Calculated properties

Pd3Ni3CuAu2In3 (space group P-1) by SevenNet-0 (machine-learned potential) (remark: doubtful: it relaxed to a cell whose proportions differ from the given one's by over 8%) -> cell volume per atom 15.6 A^3/atom
Ta<sub>2</sub>MoSe<sub>4</sub>Te<sub>2</sub> (space group P3m1), -1.2% [11-20] uniaxial strain by r2SCAN+rVV10 -> cell volume per atom 23.9 A^3/atom
Cd<sub>2</sub>GeSiBi<sub>4</sub> (space group I-4) by GGA-PBEsol -> cell volume per atom 33.6 A^3/atom
BaSr<sub>3</sub>Cd<sub>4</sub>In<sub>4</sub> (space group Pm) by GGA-PBEsol -> cell volume per atom 28.9 A^3/atom
InAl<sub>4</sub>N<sub>2</sub>Sb<sub>3</sub> (space group R3m) by HSE -> cell volume per atom 21.9 A^3/atom
MgZnSeS (space group Cc) by PBEsol+D3 -> cell volume per atom 22.0 A^3/atom
Cu2GaAl2 (space group P-3m1) by SevenNet-l3i5 (machine-learned potential) -> cell volume per atom 15.1 A^3/atom
Ba<sub>4</sub>N<sub>2</sub>BrI (space group R-3m) by r2SCANh -> cell volume per atom 30.5 A^3/atom
Pb<sub>2</sub>AlTaO<sub>6</sub> (space group Fm-3m) by HSE -> cell volume per atom 12.0 A^3/atom
Cu<sub>2</sub>In<sub>3</sub> (space group P-3m1) by PBEsol+D3(BJ) -> cell volume per atom 18.0 A^3/atom
Zr2Ti2PbP (space group I4mm) by GGA-PBEsol -> cell volume per atom 18.4 A^3/atom
MgCd<sub>2</sub>HgSeTe<sub>3</sub> (space group Cm) by PET-OMat-S (machine-learned potential) -> cell volume per atom 34.4 A^3/atom
Ge<sub>2</sub>BiSbTe<sub>5</sub> (space group Cm) by r2SCAN0 -> cell volume per atom 32.6 A^3/atom
ScNi4Ag (space group F-43m) by GGA-PBEsol (remark: doubtful) -> cell volume per atom 12.7 A^3/atom
NbVCN (space group P-6m2) by r²SCAN -> cell volume per atom 10.2 A^3/atom
Cu<sub>2</sub>CdZnO<sub>4</sub> (space group I-42m) by GGA-PBEsol -> cell volume per atom 11.0 A^3/atom
Ti<sub>3</sub>Sn (space group Pm-3n) by rev-vdW-DF2 -> cell volume per atom 17.7 A^3/atom
B<sub>5</sub>N<sub>2</sub>P<sub>2</sub>As (space group Cm) by GGA-PBEsol -> cell volume per atom 9.4 A^3/atom
AgPd (space group P3m1) by HSEsol+SOC -> cell volume per atom 15.5 A^3/atom
Ca<sub>2</sub>AuAs (space group R3m) by LDA -> cell volume per atom 25.9 A^3/atom
CaZn<sub>2</sub>P (space group Cm) by LDA -> cell volume per atom 19.0 A^3/atom
SrAg<sub>2</sub>Al (space group R3m) by GGA-PBEsol -> cell volume per atom 24.5 A^3/atom
Ca2CdTeO6 (space group R3) by SCAN+rVV10 -> cell volume per atom 13.1 A^3/atom
Mg<sub>5</sub>S<sub>3</sub>SeTe (space group Imm2) by LDA -> cell volume per atom 24.5 A^3/atom